Relaxed structures from a DFT study of As on In's site at the P core of the 90° Shockley partial in InP (F-43m)

They can include metastable forms and reference structures, such as a clean host or a free molecule. Learned potentials proposed many of the starting structures, and made any amorphous part.

The defect in the dipole's cell (AsIn287P288, charge +2), relaxed in r2SCAN:
576
Lattice="20.4103 -20.5032 0.021 22.9027 20.5032 -0.0398 0 0 16.707" pbc="T T T"
P 11.417 -10.685 0.01
P 25.876 -10.649 0.003
In 21.093 -9.82 0.004
In 28.274 -9.804 0.001
P 21.146 -7.259 0.006
P 28.299 -7.251 0.011
In 8.957 -6.384 0.005
In 23.556 -6.391 0.01
In 30.696 -6.418 0.034
P 37.672 -3.903 0.012
P 8.869 -3.816 0.002
P 16.477 -3.848 -0.003
P 23.718 -3.83 0.011
P 30.769 -3.847 0.012
In 18.928 -2.993 0.004
In 26.132 -2.947 0.016
P 19.329 -0.451 0.011
In 8.261 0.434 0.017
In 21.755 0.441 -0.003
P 22.058 2.989 -0.003
In 31.85 3.762 0.032
In 17.366 3.902 -0.007
In 24.481 3.866 -0.005
P 31.887 6.34 0.016
P 17.424 6.443 0.008
P 24.593 6.419 -0.004
In 19.824 7.283 -0.002
In 27.018 7.259 -0.001
P 12.649 9.818 -0.003
P 19.835 9.833 0.007
P 27.053 9.821 -0.01
In 15.039 10.665 0.046
In 22.233 10.692 -0.01
In 29.475 10.667 0
P 22.182 13.249 -0.017
P 29.447 13.236 -0.023
In 17.383 14.05 0.003
In 24.587 14.098 -0.027
In 19.629 17.497 -0.033
P 3.547 -0.45 0.054
In 14.639 0.635 0.138
P 14.992 13.215 0.116
In 33.161 -3.062 0.288
P 33.921 -0.529 0.706
In 11.912 0.662 1.599
P 35.939 -0.574 1.688
P 12.733 -3.74 1.948
In 12.664 -6.334 2.034
In 25.409 0.441 2.008
In 40.847 0.449 2.028
P 11.426 3.113 2.009
In 35.543 3.667 2.032
In 6.765 3.9 2.022
P 35.491 6.273 2.047
In 9.064 7.306 2.033
In 23.226 17.51 2.041
P 22.849 20.057 2.038
P 17.63 -17.505 2.074
In 20.041 -16.646 2.085
P 19.917 -14.092 2.086
P 27.092 -14.061 2.074
In 15.018 -13.294 2.085
In 22.321 -13.232 2.088
P 15.029 -10.709 2.085
P 22.294 -10.675 2.089
P 29.452 -10.661 2.085
In 31.86 -9.867 2.098
In 10.211 -9.796 2.104
In 17.457 -9.839 2.091
In 24.693 -9.805 2.093
P 17.516 -7.268 2.098
P 31.84 -7.33 2.109
P 10.227 -7.204 2.092
P 24.743 -7.246 2.094
In 19.944 -6.413 2.094
In 27.144 -6.384 2.1
P 5.227 -3.83 2.095
P 20.1 -3.849 2.099
P 27.295 -3.815 2.095
In 36.451 -3.098 2.096
In 7.648 -2.952 2.124
In 15.251 -2.979 2.061
In 22.529 -2.97 2.086
In 29.723 -2.998 2.14
P 15.775 -0.451 2.142
P 22.952 -0.429 2.065
P 30.374 -0.388 2.058
In 4.789 0.433 2.107
In 18.207 0.44 2.103
P 32.987 2.739 2.14
P 4.41 2.977 2.067
P 18.475 2.987 2.087
P 25.702 2.99 2.066
In 28.162 3.811 2.079
In 20.886 3.856 2.085
In 13.8 3.991 2.077
P 20.992 6.411 2.088
P 28.241 6.377 2.078
P 13.84 6.509 2.088
In 30.683 7.2 2.121
In 16.251 7.289 2.099
In 23.398 7.278 2.084
P 16.244 9.829 2.12
P 23.432 9.837 2.081
P 30.706 9.788 2.084
In 18.637 10.678 2.096
In 25.845 10.689 2.076
P 18.582 13.229 2.095
P 25.812 13.252 2.065
In 20.971 14.09 2.073
In 28.228 14.107 2.066
P 20.838 16.646 2.051
In 34.203 -6.453 2.242
P 7.271 -0.397 2.206
P 34.091 -3.903 2.464
As 32.66 0.344 2.524
P 12.215 -0.43 3.925
P 39.554 -0.435 4.041
In 37.066 0.429 4.006
P 13.859 -7.205 4.15
In 11.593 -2.949 4.102
P 26.521 -0.44 4.114
In 1.149 0.433 4.139
In 28.954 0.413 4.101
P 14.909 2.997 4.14
P 36.838 2.968 4.125
In 39.285 3.832 4.112
In 10.289 3.987 4.13
P 10.26 6.512 4.128
In 34.299 7.197 4.146
P 29.502 13.286 4.149
In 24.578 14.089 4.15
P 24.444 16.647 4.132
In 19.625 17.528 4.121
P 21.239 -17.521 4.17
In 23.632 -16.653 4.174
P 16.272 -14.112 4.168
P 23.509 -14.103 4.176
In 18.693 -13.252 4.171
In 25.898 -13.242 4.173
P 11.417 -10.713 4.18
P 18.675 -10.692 4.173
P 25.855 -10.694 4.179
In 28.248 -9.857 4.176
In 13.828 -9.796 4.165
In 21.089 -9.833 4.175
P 21.142 -7.274 4.175
P 28.247 -7.319 4.19
In 30.657 -6.571 4.207
In 16.309 -6.383 4.179
In 23.548 -6.402 4.176
In 9.021 -6.292 4.186
P 30.633 -4.049 4.236
P 37.681 -3.877 4.181
P 16.425 -3.81 4.188
P 23.696 -3.845 4.168
P 9.045 -3.677 4.188
In 3.945 -3.002 4.174
In 18.897 -2.978 4.177
In 26.103 -2.976 4.167
P 3.57 -0.453 4.16
P 19.311 -0.435 4.215
In 14.652 0.447 4.245
In 21.765 0.436 4.164
P 29.351 2.94 4.194
P 22.069 2.985 4.164
P 7.911 3.125 4.152
In 17.315 3.851 4.178
In 24.495 3.853 4.155
P 31.893 6.252 4.202
P 17.401 6.404 4.187
P 24.606 6.414 4.163
In 12.658 7.322 4.18
In 19.803 7.26 4.178
In 27.03 7.265 4.161
P 19.825 9.814 4.178
P 27.074 9.835 4.158
P 12.641 9.853 4.182
In 15.049 10.648 4.211
In 22.223 10.68 4.169
In 29.5 10.7 4.162
P 22.175 13.237 4.159
In 17.385 14.069 4.183
In 8.26 0.619 4.336
In 31.861 3.639 4.304
P 15.015 13.186 4.26
In 32.868 -2.989 4.603
P 32.062 -0.587 5.32
In 10.952 0.636 5.841
P 30.028 -0.691 6.129
P 36.074 -0.507 6.131
In 40.821 0.429 6.132
P 17.601 -17.523 6.243
P 15.052 -10.666 6.25
P 22.946 -0.438 6.242
In 25.37 0.449 6.219
P 4.396 2.985 6.246
P 11.427 3.094 6.207
P 35.557 6.392 6.239
In 9.063 7.298 6.234
P 30.704 9.796 6.247
In 25.844 10.676 6.245
P 25.804 13.239 6.235
In 20.97 14.098 6.242
In 28.22 14.087 6.232
P 20.832 16.656 6.211
In 23.222 17.519 6.214
P 22.862 20.07 6.177
In 20.019 -16.666 6.254
P 19.899 -14.11 6.262
P 27.087 -14.06 6.274
In 22.304 -13.256 6.266
In 15.069 -13.234 6.259
P 22.268 -10.7 6.268
P 29.448 -10.666 6.268
In 31.852 -9.862 6.3
In 10.214 -9.802 6.267
In 17.477 -9.822 6.259
In 24.665 -9.84 6.265
P 17.528 -7.26 6.253
P 24.686 -7.291 6.272
P 31.843 -7.328 6.313
P 10.229 -7.209 6.271
In 27.084 -6.471 6.281
In 19.953 -6.408 6.26
In 12.666 -6.331 6.259
P 5.21 -3.854 6.255
P 20.104 -3.85 6.253
P 27.122 -3.928 6.288
P 12.736 -3.734 6.266
In 29.505 -3.175 6.311
In 7.628 -2.976 6.263
In 22.531 -2.977 6.256
In 36.504 -3.044 6.275
In 15.245 -2.929 6.299
P 7.073 -0.453 6.317
In 4.666 0.437 6.264
In 18.109 0.437 6.308
P 18.477 2.979 6.261
P 25.679 2.995 6.251
In 20.889 3.846 6.253
In 28.119 3.843 6.257
In 35.63 3.832 6.266
In 6.757 3.902 6.278
In 13.843 3.897 6.254
P 13.832 6.441 6.251
P 20.995 6.404 6.261
P 28.23 6.401 6.254
In 30.676 7.211 6.263
In 16.233 7.271 6.278
In 23.402 7.267 6.252
P 16.236 9.816 6.297
P 23.432 9.827 6.253
In 18.633 10.663 6.265
P 18.588 13.214 6.258
In 34.235 -6.519 6.377
P 15.637 -0.384 6.417
P 33.229 2.91 6.42
P 34.195 -3.987 6.497
In 33.774 0.41 6.874
P 10.536 -0.476 8.098
In 37.353 0.39 8.145
P 21.226 -17.527 8.341
In 13.84 -9.816 8.344
P 13.893 -7.242 8.324
In 16.333 -6.406 8.347
P 37.699 -3.927 8.347
P 16.482 -3.848 8.342
In 11.28 -2.958 8.27
In 18.93 -2.989 8.349
P 19.36 -0.454 8.334
P 39.751 -0.455 8.265
P 26.557 -0.434 8.295
In 1.139 0.425 8.328
In 21.772 0.441 8.322
In 29.023 0.42 8.266
P 36.883 2.925 8.325
P 7.933 2.995 8.34
P 22.066 2.989 8.344
P 29.367 2.959 8.324
P 15.009 3.111 8.349
In 39.294 3.844 8.31
In 10.281 3.931 8.323
In 24.486 3.86 8.341
P 24.597 6.415 8.344
P 10.253 6.465 8.315
In 34.302 7.233 8.329
In 12.656 7.272 8.343
In 27.019 7.26 8.344
P 12.648 9.806 8.35
P 27.051 9.821 8.339
In 22.237 10.696 8.341
In 29.475 10.657 8.337
P 29.441 13.226 8.326
P 22.183 13.254 8.332
In 17.393 14.032 8.349
In 24.589 14.101 8.324
P 24.46 16.659 8.302
In 19.644 17.493 8.314
In 23.616 -16.658 8.356
P 16.28 -14.1 8.35
P 23.511 -14.102 8.352
In 18.698 -13.244 8.354
In 25.89 -13.2 8.351
P 11.416 -10.684 8.365
P 18.671 -10.683 8.354
P 25.87 -10.655 8.354
In 21.084 -9.828 8.356
In 28.271 -9.813 8.356
P 21.126 -7.268 8.359
P 28.299 -7.264 8.367
In 8.95 -6.4 8.363
In 23.533 -6.403 8.362
In 30.703 -6.437 8.396
P 30.784 -3.88 8.394
P 8.857 -3.837 8.371
P 23.663 -3.843 8.363
In 3.969 -2.992 8.352
In 26.064 -2.964 8.371
P 3.583 -0.444 8.387
In 8.17 0.436 8.436
In 31.851 3.764 8.431
In 17.386 3.917 8.356
P 31.877 6.343 8.372
P 17.44 6.457 8.362
In 19.835 7.293 8.351
P 19.839 9.841 8.355
In 15.044 10.639 8.394
P 15.007 13.181 8.449
In 33.188 -3.079 8.642
In 14.553 0.601 8.556
P 33.957 -0.624 9.294
In 12.066 0.604 9.825
P 36.036 -0.636 10.101
P 12.761 -3.734 10.287
P 17.638 -17.511 10.423
In 20.045 -16.651 10.436
P 19.917 -14.098 10.438
P 27.079 -14.056 10.426
In 15.029 -13.276 10.439
In 22.32 -13.241 10.442
P 15.035 -10.695 10.439
P 22.284 -10.686 10.441
P 29.445 -10.668 10.44
In 17.461 -9.833 10.444
In 24.681 -9.82 10.445
P 24.714 -7.266 10.446
P 10.234 -7.191 10.448
In 19.938 -6.41 10.449
In 27.113 -6.418 10.447
In 12.674 -6.319 10.381
P 27.217 -3.862 10.443
In 22.504 -2.971 10.449
In 15.286 -2.935 10.411
P 30.025 -0.502 10.391
P 22.911 -0.429 10.428
In 40.88 0.446 10.365
In 25.342 0.453 10.377
P 4.387 2.972 10.421
P 11.429 3.041 10.382
P 18.508 2.987 10.44
P 25.693 2.995 10.426
In 35.542 3.71 10.406
In 28.151 3.829 10.426
In 6.738 3.907 10.4
In 20.904 3.859 10.44
In 13.787 3.958 10.405
P 35.507 6.308 10.404
P 21.004 6.415 10.441
P 28.235 6.394 10.431
P 13.842 6.486 10.444
In 9.054 7.301 10.394
In 23.407 7.28 10.436
P 23.434 9.839 10.433
P 30.704 9.815 10.434
In 18.638 10.67 10.448
In 25.846 10.692 10.428
P 18.588 13.219 10.447
P 25.81 13.254 10.418
In 20.975 14.087 10.426
In 28.228 14.106 10.419
P 20.848 16.643 10.402
In 23.234 17.508 10.394
P 22.882 20.058 10.379
In 31.857 -9.891 10.453
In 10.214 -9.78 10.456
P 31.847 -7.36 10.465
P 17.512 -7.264 10.451
P 5.223 -3.832 10.451
P 20.082 -3.848 10.456
In 36.523 -3.149 10.456
In 29.616 -3.043 10.463
In 7.642 -2.94 10.493
P 15.918 -0.446 10.461
In 4.779 0.43 10.485
In 18.293 0.432 10.456
In 30.669 7.236 10.459
In 16.249 7.279 10.453
P 16.245 9.819 10.478
In 34.228 -6.537 10.584
P 7.23 -0.397 10.622
P 33.026 2.879 10.567
P 34.172 -4.003 10.763
In 32.336 0.416 10.982
P 12.337 -0.438 12.195
In 37.14 0.43 12.302
In 11.637 -2.903 12.437
P 39.61 -0.437 12.389
In 28.821 0.435 12.417
P 21.234 -17.523 12.527
In 23.627 -16.659 12.536
P 16.284 -14.105 12.52
P 23.507 -14.107 12.533
In 18.702 -13.248 12.525
In 25.896 -13.242 12.532
P 11.422 -10.685 12.536
P 18.679 -10.687 12.527
P 25.851 -10.694 12.533
In 28.244 -9.86 12.531
In 13.835 -9.78 12.517
In 21.091 -9.831 12.53
P 21.137 -7.271 12.532
P 28.243 -7.322 12.537
P 13.864 -7.193 12.501
In 16.313 -6.375 12.535
In 23.542 -6.402 12.533
In 9.029 -6.261 12.538
P 30.637 -4.069 12.535
P 16.431 -3.807 12.545
P 23.678 -3.845 12.531
P 9.068 -3.649 12.544
In 3.941 -3.002 12.532
In 18.9 -2.972 12.543
In 26.082 -2.98 12.526
P 3.561 -0.454 12.537
P 26.434 -0.434 12.503
In 1.149 0.431 12.503
In 14.723 0.412 12.523
P 14.928 2.979 12.471
P 22.076 2.99 12.53
P 29.348 2.954 12.535
P 36.866 2.97 12.468
P 7.875 3.102 12.497
In 17.317 3.848 12.515
In 39.302 3.84 12.463
In 24.497 3.859 12.518
In 10.253 3.964 12.463
P 17.408 6.402 12.54
P 24.61 6.42 12.522
P 10.255 6.497 12.478
In 34.309 7.232 12.494
In 12.651 7.31 12.525
In 19.807 7.26 12.528
In 27.03 7.28 12.517
P 12.641 9.842 12.539
P 19.826 9.814 12.535
P 27.076 9.848 12.513
In 22.224 10.679 12.523
In 29.5 10.719 12.516
P 22.174 13.236 12.516
P 29.509 13.302 12.503
In 17.399 14.044 12.544
In 24.577 14.088 12.506
P 24.441 16.645 12.491
In 19.651 17.524 12.48
In 30.656 -6.59 12.553
P 37.717 -3.906 12.555
P 19.359 -0.438 12.593
In 21.795 0.44 12.558
In 31.839 3.789 12.631
P 31.875 6.361 12.571
In 15.052 10.629 12.574
P 15.027 13.166 12.631
In 8.355 0.588 12.736
In 32.931 -3.138 12.835
P 32.243 -0.649 13.435
In 10.863 0.621 13.951
P 30.192 -0.623 14.315
P 36.165 -0.495 14.433
In 40.832 0.433 14.493
P 11.429 3.057 14.52
In 13.805 3.896 14.541
P 22.863 20.069 14.543
P 17.61 -17.518 14.599
In 20.026 -16.66 14.612
P 19.906 -14.104 14.618
P 27.086 -14.058 14.632
In 15.081 -13.22 14.607
In 22.311 -13.248 14.621
P 15.057 -10.654 14.603
P 22.278 -10.69 14.622
P 29.449 -10.661 14.622
In 10.215 -9.787 14.624
In 17.484 -9.815 14.614
In 24.675 -9.826 14.62
P 17.533 -7.253 14.611
P 24.706 -7.273 14.624
P 10.231 -7.196 14.623
In 19.959 -6.403 14.621
In 27.105 -6.44 14.626
In 12.669 -6.326 14.611
P 5.209 -3.856 14.609
P 27.183 -3.887 14.625
P 20.111 -3.845 14.62
P 12.738 -3.735 14.617
In 29.573 -3.113 14.594
In 22.541 -2.972 14.63
In 36.513 -3.045 14.617
In 7.618 -2.946 14.605
P 22.965 -0.433 14.646
In 25.394 0.456 14.645
P 4.391 2.981 14.609
P 18.471 2.981 14.612
P 25.68 3.003 14.617
In 20.886 3.85 14.611
In 6.753 3.9 14.606
In 28.116 3.854 14.594
In 35.657 3.862 14.587
P 13.836 6.439 14.596
P 20.993 6.406 14.616
P 28.227 6.412 14.613
P 35.565 6.415 14.583
In 9.062 7.302 14.575
In 16.232 7.271 14.625
In 23.401 7.27 14.607
In 30.66 7.255 14.643
P 23.431 9.828 14.609
P 30.699 9.829 14.613
In 18.634 10.661 14.625
In 25.844 10.677 14.603
P 18.589 13.211 14.631
P 25.805 13.238 14.592
In 20.971 14.096 14.602
In 28.22 14.09 14.586
P 20.833 16.654 14.581
In 23.222 17.518 14.577
In 31.853 -9.856 14.651
P 31.846 -7.318 14.667
In 34.239 -6.509 14.734
In 15.239 -2.947 14.653
P 7.037 -0.445 14.688
P 15.658 -0.4 14.742
In 4.655 0.428 14.655
In 18.134 0.438 14.658
P 33.23 2.972 14.708
P 16.237 9.817 14.666
P 34.191 -3.963 14.85
In 33.883 0.509 14.997
P 10.708 -0.423 16.375
In 37.359 0.414 16.49
In 11.292 -2.938 16.618
P 39.744 -0.45 16.623
In 29.245 0.431 16.59
In 10.287 3.942 16.599
P 21.229 -17.521 16.704
In 23.621 -16.653 16.711
P 16.283 -14.092 16.702
P 23.515 -14.096 16.711
In 18.704 -13.237 16.708
In 25.895 -13.197 16.706
P 18.678 -10.676 16.708
In 13.841 -9.815 16.7
P 13.891 -7.239 16.681
In 16.333 -6.41 16.705
In 3.966 -2.992 16.703
P 26.722 -0.427 16.658
In 1.116 0.428 16.702
P 36.889 2.942 16.654
P 7.95 2.991 16.671
P 29.381 2.978 16.658
P 14.947 3.139 16.687
In 39.305 3.856 16.659
P 10.258 6.474 16.657
In 34.308 7.233 16.68
In 12.659 7.282 16.681
P 24.459 16.656 16.663
